Compound  Symmetry  Case  Method  Remark  Result
initially pristine wurtzite-phase ZnO (10-10) after 1 O → 2 Br exchange at 1.5 O per nm²  -  reaction O(surface) + Br2(g) → 2 Br(surface) + 1/2 O2(g), 1.34 nm² slab cell  HSE06//r2SCAN+rVV10  not checked against measurements; a rebuilt layer, which a real surface needn't reach  average reaction energy from zero to this coverage -1.15 eV
interstitial Cl in a non-crystalline In-Ga-Zn mixed oxide (In:Ga:Zn = 2:3:1 by moles of metal)  -  site where it relaxes to chloride at q = -1, with a Cl–Zn bond of 2.40 Å and a Cl–In bond of 2.50 Å, Fermi level at the CBM, referenced to ½Cl2  HISS  a learned potential made the glass; not checked against measurements; one site in one model; includes a lasting rearrangement of the glass  formation energy at charge -1 -2.67 eV
a rearranged form of bare monoclinic ZrO2(001), after replacing 0.9 O per nm² by 2 Cl each  -  1.07 nm² cell  r2SCAN+rVV10  -  mean net atomic charge (Bader) before modification, surface Zr that gains 1 added Cl neighbors 2.62 e; average Bader charge on surface Zr atoms with 1 added Cl, after surface modification 2.60 e; mean interatomic distance, prior to modification, along the Zr–O back bonds that stay intact, for surface Zr binding 1 added Cl 2.104 Å; mean interatomic distance along intact Zr–O back bonds in the modified surface, for surface Zr binding 1 added Cl 2.092 Å
reaction 2/7 Mo5Si3(s) + Si2H6(g) → 10/7 MoSi2(s) + 3 H2(g)  -  -  r2SCAN+rVV10//rev-vdW-DF2  not checked against measurements  electronic contribution to the reaction energy -1.66 eV; reaction free energy ΔG(T = 200 °C, p_i = 1 bar for each gas) -2.59 eV; reaction free energy ΔG(T = 300 °C, p_i = 1 bar for each gas) -2.76 eV; reaction free energy ΔG(T = 400 °C, p_i = 1 bar for each gas) -2.93 eV
cubic MgZn7Se8  F-43m  substitutional boron on the selenium site (BSe), ordered alloy, 16e, Zn×4 at 2.47 Å on average  DFT-HSE06  -  closest boron–zinc distance, charge state -1 2.05 Å; displacement of B from the lattice site in charge state -1 0.12 Å; closest boron–zinc distance, charge state -2 2.04 Å; displacement of B from the lattice site in charge state -2 0.03 Å
Ru(0001)-p(2×2)-O (θ = 1/4, hcp sites)  -  surface Ru atom (bonded to O and 9 Ru, and to O of the adsorbate; 1.1 Å below the adsorbate-free surface's top heavy atom) beside intact adsorbed Si(nPr)(OMe)3, θ = 0.57 nm⁻²  r2SCAN ΔSCF on r2SCAN+rVV10 geometries  its lab check passed, but had no case like this  Ru 3d5/2 binding energy (referenced to the Fermi level, calibrated to one measured line) 280.18 eV; Ru 3d5/2 binding energy shift relative to the substrate peak 0.18 eV; initial-state component of the Ru 3d5/2 binding energy shift with respect to the substrate line 0.23 eV; final-state (screening) contribution to the Ru 3d5/2 binding energy shift from the substrate line -0.05 eV
amorphous HfF4  -  reaction Hf(NMe2)3* + F* + Ga(NMe2)3(g) → Hf(NMe2)4* + GaF(NMe2)2(g) at a top Hf atom (originally bonded to 6 F), 1.39 nm² cell  HSE06-D3(BJ)//r2SCAN+rVV10  not checked against measurements; a state may be metastable; one site of one small amorphous model  energy of reaction for ligand uptake 1.03 eV
bulk FeF3  R-3c  etch reaction FeF3(s) + 3 Hacac(g) → Fe(acac)3(g) + 3 HF(g)  rev-vdW-DF2//r2SCAN+rVV10  only r2SCAN+rVV10 has a lab check's verdict; another spin state is close in energy  ΔE_overall per atom removed 1.35 eV